Simulation summary

interstitial H in a stack of amorphous HfO2 and amorphous SiO2 between TiN(001) electrodes with 1.7 more O per nm², 10.4 Å from the electrode's outer plane at interface 2 (with the amorphous SiO2) and 0.5 Å from the boundary between the oxides, in the amorphous SiO2, 8.6×10¹³ per cm² | r2SCAN meta-GGA (remark: one site in one model) | Bader electrons gained by the electrode from the defect: -0.51 | net Bader charge of the H atom: -0.72 e | shortest bond distance from the H atom, to a neighboring Si: 1.47 Å
diamond-cubic Ge (Fd-3m), Te on Ge's site | HSE06 hybrid DFT (remark: an unsure finite-size correction; this method missed its lab check on levels) | zero-phonon transition energy for hole capture by the q = +1 defect: 0.53 eV | relaxation energy E_rel (hole capture, initial charge +1): 0.14 eV | average phonon energy ⟨ħω⟩ for hole trapping at a defect of charge +1: 25 meV | S (Huang–Rhys, lower bound) for h⁺ capture at q = +1: 5.4 | classical nonradiative hole-trapping barrier (defect charge +1 before capture): 0.29 eV | PL peak position for radiative hole capture by the +1 charge state: 0.40 eV
amorphous SiO2 bearing 4.1 OH groups per square nanometer, C atom (in a molecule with no bond to the surface; bonded to 3 H and C; one of 2 alike) of intact adsorbed acetone, coverage 0.69 per nm² | r2SCAN on r2SCAN+rVV10 geometries (remark: one small patch, and a learned potential made the glass; the surface is metastable, as it has a lower form; at best metastable, as a reacted form is lower) | Bader charge on C in the ground state: -0.03 e | final-state Bader charge of C, including the core-hole charge: -1.13 e | screening electrons gained by the adsorbate with the core hole (Bader count, which overstates charge transfer): 0.07 | spread of initial-state C 1s binding-energy shifts over like sites (maximum minus minimum): 0.10 eV
amorphous InGaZnO4 cooled from the melt at 270 K/ps, O atom (bonded to 1 In, 1 Ga and 2 Zn at 1.89 to 2.37 Å), defect-free, quenched sample 5 | HSE06 on r2SCAN geometries (remark: such values missed their lab check; a learned potential made the glass; the sign means little, as η is near 1) | C_Q(¹⁷O): -1.68 MHz
monoclinic HfO2 (P21/c, No. 14), C interstitial defect (C_i), in the lowest form on its migration path | DFT (PBEsol) (remark: a rival form or path lies close; not checked against measurements) | trace of the relaxation volume tensor for q = +4, EF at the VBM: 14.4 Å3 | defect relaxation volume in charge state +4 at EF = E_CBM: 20.4 Å3
overlayer of CN on Si-terminated HfSi(210) (b < c < a setting), 1.07 nm² cell | r2SCAN+rVV10//rev-vdW-DF2 (remark: not checked against measurements; the surface itself rearranges; at best metastable in rev-vdW-DF2; may be far too high, as forms that rebuild the surface were set aside) | ΔEf per adsorbate at θ = 11.2 nm⁻² (ref. CH4(g), NH3(g), H2(g)): 3.08 eV
*SiCl2I → *SiClI + *Cl on t-MoSi2(112) (tetragonal phase, Si-terminated) | optB88-vdW//rev-vdW-DF2 (remark: not checked against measurements) | ΔEr (each adsorbed species calculated separately): -0.32 eV
Ir(111)-(2×2) with 0.25 ML of O in fcc sites, Br atom (bonded to Br, and to Ir of the surface) of intact adsorbed Br2, coverage 0.98 per nm² | r2SCAN ΔSCF on r2SCAN+rVV10 geometries (remark: at best metastable, as a reacted form is lower) | Br 3d5/2 binding energy (referenced to the Fermi level, calibrated to one measured line): 68.77 eV
amorphous In-Ga oxide (In:Ga = 3:1), O atom (bonded to 3 In; 3.82 Å from the defect) at an O vacancy holding two H (charge +2; as one H on metal and a hydroxyl; the missing O was bonded to 2 In and 2 Ga; nearest metals Ga at 2.0 Å, In at 2.2 Å, Ga at 2.2 Å, In at 2.7 Å and Ga at 3.4 Å) | r2SCAN meta-GGA (remark: not checked against measurements; a learned potential made the glass; without the cell's charged background, about 0.2 eV higher per unit of positive charge; with the core hole its sign may differ) | initial-state contribution to the O 1s binding energy shift from the average over O atoms in the defect-free film: 0.02 eV | initial-state chemical shift of the O 1s XPS binding energy from the same atom's defect-free value: 0.10 eV
gas-phase reaction Hf(NHtBu)4 → Hf(NH2)(NHtBu)3 + Me2C=CH2 | transition-state theory on ωB97M-V//PBE0-D3(BJ) (remark: not checked against measurements) | log10 of the high-pressure-limit unimolecular rate constant k∞ in s⁻¹ at 200 °C: -19.0 | log10 of the high-pressure-limit unimolecular rate constant k∞ in s⁻¹ at 300 °C: -13.3 | log10 of the high-pressure-limit unimolecular rate constant k∞ in s⁻¹ at 400 °C: -9.3
NiAl (Pm-3m, No. 221), Nb substituting for Ni at the (112) antiphase boundary, with a shift of 1/2[11-1] | r2SCAN meta-GGA | Bader charge on Nb at the site closest to the fault plane: -0.30 e | dNN(Nb), site closest to fault plane: 2.537 Å | Bader charge of Nb far from the fault: -1.20 e | shortest bond length of Nb in the bulk-like region away from the fault: 2.588 Å | relaxation volume Ω_rel in the bulk-like region distant from the fault: 11.9 Å3
otherwise clean (10-10)-oriented GaN surface, reaction H2(g) + CH3* → H* + CH4(g) (exchange with a surface group; the molecule's H atom bonds to the surface group's C atom, and the rest of the molecule stays on the surface) at a surface Ga atom, a neighbouring N bears H, 1.32 nm² cell | transition-state theory on rev-vdW-DF2//r2SCAN+rVV10 (remark: not checked against measurements) | log₁₀ of the rate of crossing the barrier from the gas, per free site, in s⁻¹, at p = 1 Torr and T = 700 °C: -2.3 | log₁₀ of the rate of crossing the barrier from the gas, per free site, in s⁻¹, at p = 1 Torr and T = 900 °C: -1.3 | log₁₀ of the rate of crossing the barrier from the gas, per free site, in s⁻¹, at p = 1 Torr and T = 1100 °C: -0.7
zinc-blende InP (F-43m, No. 216), Se replacing P (SeP), charge +1, no free-carrier scattering, 1e20 defects/cm³ | r2SCAN + T-matrix and Boltzmann transport (remark: this method missed its lab check on dopants that give free carriers) | phonon thermal conductivity at 300 K with the defect's mass mismatch but unchanged force constants: 46.5 W m⁻¹ K⁻¹
single gold atom on the (0001) face of ruthenium | DFT (PBEsol) (remark: the same calculation in r2SCAN+rVV10 missed its lab check on metal adatoms) | adatom adsorption energy E_ads (gas-phase atom as zero, negative if bound): -3.680 eV
As on Ga's site near the interface of Al2O3 on As-terminated In0.5Ga0.5As(001), 8.4 Å into the In0.5Ga0.5As from interface 2, the lower As-terminated (001) face of In0.5Ga0.5As against Al2O3, at a site bonded to 4 As | TASK (remark: one site in one model; the same calculation in HSE06 missed its lab check) | thermodynamic charge transition level ε(+2/+1) referenced to the In0.5Ga0.5As valence band maximum: 0.12 eV | thermodynamic charge transition level ε(+1/0) referenced to the In0.5Ga0.5As valence band maximum: 0.44 eV
In-Zn-O in the amorphous phase (In:Zn at. ratio 5:1), O atom (bonded to 3 In; 2.77 Å from the defect) at an O vacancy holding one H (charge +1; as H on metal; the missing O was bonded to 3 In and 1 Zn; nearest metals In at 2.0 Å, Zn at 2.5 Å, In at 2.6 Å, In at 2.8 Å and In at 3.0 Å) | HSE06 on r2SCAN geometries (remark: such values missed their lab check; a learned potential made the glass) | C_Q(¹⁷O): 5.79 MHz